Compound; Symmetry; System; Functional; Remark; Result
TiRh2; Cmmm; (010) surface, 11.8 Å film; PBEsol; -; near-Fermi-level density of states (DOS, window half-width ≈ 0.2 eV) 0.842 states/eV per atom
Na2Pd3O4; Immm; Cu substituting for Pd (site 2 of 2), 1 in 12; HSE12; -; "computed largest energy gap near the Fermi level 2.526 eV; computed occupied-unoccupied gap 2.526 eV; cell spin magnetic moment 1 μB; highest spin magnetic moment among all atomic sites 0.739 μB"
NiAu2Zn; P4mm; -; HSE06; -; "near-Fermi-level density of states (DOS, window half-width ≈ 0.2 eV) 0.305 states/eV per atom; average band velocity magnitude at EF 9.083 10⁵ m/s"
Tl2ZrBr6; -; thin film exposing the (001) face, about 12 Å thick (on the ordered crystal's own axes), with Cl for the outermost Br; GW (G0W0@PBE); -; computed min. direct gap 4.779 eV
PdSiSe3; C2/m, monoclinic; -; rev-vdW-DF2; -; mean atomic volume 23.9 Å3/atom
ordered Hg0.5Zn0.5Se0.5Te0.5(11-20) surface; P3m1, trigonal; 10.7 Å film; SevenNet-0 (machine-learned potential); -; surface energy 0.08 J m⁻²
ordered Cd0.625Hg0.375Se0.75Te0.25; P1, triclinic; neutral mercury interstitial, 32-atom cell, from the pure elements; r2SCAN; -; ΔEf 1.78 eV
Nb3Mo3AgAl; R3, rhombohedral; -; LDA; -; near-Fermi-level density of states (DOS, window half-width ≈ 0.4 eV) 1.069 states/eV per atom
PtNi3Ge2; P4mm, tetragonal; lead dopant on a germanium site (next to 5 Ni and 4 Pt), 1 in 8; r²SCAN+SOC; -; near-Fermi-level density of states (DOS, window half-width ≈ 0.4 eV) 0.319 states/eV per atom
Ti2MoAl; P4/mmm; neutral Mo vacancy, 32-atom cell, from the pure elements; r2SCAN; -; ΔEf 2.62 eV
InAl2AsSb2; Imm2; -; PBEsol; -; me* 0.06 m_e
BaAgSn(001) surface; P2_13, cubic; 14.5 Å film; HISS; doubtful: it includes the strain energy of another functional's geometry; surface energy 0.54 J m⁻²